At the DFT-PBE level, Ni9Al3C in P4/mmm, #123 (in the Ni9Ga3C lattice) shows a near-Fermi-level density of states (DOS, window half-width ≈ 0.4 eV) of 0.651 states/eV per atom.
According to DFT-r2SCAN, TaVCN in P31m has a near-Fermi-level density of states (DOS, window half-width ≈ 0.4 eV) of 0.603 states/eV per atom.
At the DFT-PBE level, SnSi2 in P3m1, #156 (in the GeSi2 lattice) shows a near-Fermi-level density of states (DOS, window half-width ≈ 0.4 eV) of 0.168 states/eV per atom.
At the GFN1-xTB (tight binding) level, SnSi5C2Ge4 in Cm, #8 shows a near-Fermi-level density of states (DOS, window half-width ≈ 0.4 eV) of 0.091 states/eV per atom, a G_VRH of 44.97 GPa, an isotropic Young's modulus in the Voigt–Reuss–Hill (VRH) scheme of 116.0 GPa, a Poisson's ratio (Voigt–Reuss–Hill average) of 0.290, an empirically predicted hardness H_V of 6.790 GPa and a polycrystalline longitudinal elastic wave velocity v_l of 6.028 km/s.
At the DFT (LDA) level, Co3NiSi8 in Pm-3m, #221 (+2% strain along [110], no Poisson relaxation) shows a near-Fermi-level density of states (DOS, window half-width ≈ 0.4 eV) of 0.307 states/eV per atom.
According to GFN1-xTB (tight binding), W2TiMoSe8 in Pmm2, #25 (under biaxial strain of +1% in the (010) plane) (remark: doubtful: it relaxed to a cell whose proportions differ from the given one's by over 8%) has a near-Fermi-level density of states (DOS, window half-width ≈ 0.4 eV) of 0.402 states/eV per atom, a strain energy of 1.797 meV atom⁻¹ and a mean in-plane stress σ_∥ (positive = tensile) of 1.480 GPa.
According to rSCAN, ordered Zr0.25Ti0.75Se2 in P-4m2, #115 has a near-Fermi-level density of states (DOS, window half-width ≈ 0.4 eV) of 0.290 states/eV per atom.
According to DFT-PBE, HfMoCo2Si2 in Pmc2_1, #26 (under biaxial strain of +0.75% in the (001) plane) has a near-Fermi-level density of states (DOS, window half-width ≈ 0.4 eV) of 0.596 states/eV per atom, a strain energy of 1.717 meV atom⁻¹ and a mean in-plane stress σ_∥ (positive = tensile) of 2.728 GPa.
According to DFT-PBE, ordered NiSe0.25Te0.75 in P-6m2, #187 (remark: doubtful: the average over energy may be far from the value at the Fermi level itself, and can even change the other way) has a near-Fermi-level density of states (DOS, window half-width ≈ 0.4 eV) of 0.683 states/eV per atom.
According to AM05, TiCo6Ge4Si2 in P-6m2, #187 has a near-Fermi-level density of states (DOS, window half-width ≈ 0.4 eV) of 0.756 states/eV per atom.
At the RPBE level, Li3FeN2 in Ibam, #72 shows a near-Fermi-level density of states (DOS, window half-width ≈ 0.4 eV) of 0.351 states/eV per atom, a spin polarization near E_F of -40.13 % and a highest spin magnetic moment among all atomic sites of 0.830 Bohr magnetons.
According to DFT-PBEsol, Pt3NiSi4 in P21/m (+1.2% shear strain between [100] and [010]) has a near-Fermi-level density of states (DOS, window half-width ≈ 0.4 eV) of 0.263 states/eV per atom, a strain energy of 0.486 meV atom⁻¹ and a tangential stress of 0.930 GPa.